polar Pca2_1 ZrO2(001) slab between two IrAl(110) electrodes held at the same potential, 8 cation planes thick, CsCl-type IrAl strained to fit the film, abrupt single-domain model, polarization counted from cubic fluorite, polarized from bottom to top, with one O moved from the film's outermost layer into the electrode at the top interface, one per 80 Å², neutral cell | r2SCAN+rVV10 (remark: this method missed its lab check) | energy with that O displaced into the electrode, relative to leaving it in place: 3.44 eV
a shorted capacitor of polar (Pca21) ZrO2 (001) between Co-ended CoSi2(001) electrodes, 8 cation planes thick, fluorite-type CoSi2 strained to fit the film, abrupt single-domain model, polarization counted from cubic fluorite, polarized from bottom to top, with one O moved from the film's outermost layer into the electrode at the bottom interface, one per 53 Å², neutral cell | spin-polarized r2SCAN+rVV10 on geometries relaxed without spin (remark: the same calculation in r2SCAN+rVV10 missed its lab check) | energy with that O displaced into the electrode, relative to leaving it in place: 2.55 eV
a shorted capacitor of polar (Pca21) Hf0.5Zr0.5O2 (001) between V(110) electrodes, 8 cation planes thick, ordered alloy, bcc V strained to fit the film, abrupt single-domain model, polarization counted from cubic fluorite, polarized from bottom to top, with one O moved from the film's outermost layer into the electrode at the bottom interface, one per 79 Å², neutral cell | PBEsol on r2SCAN+rVV10 geometries (remark: the same calculation in r2SCAN+rVV10 missed its lab check) | energy with that O displaced into the electrode, relative to leaving it in place: 0.77 eV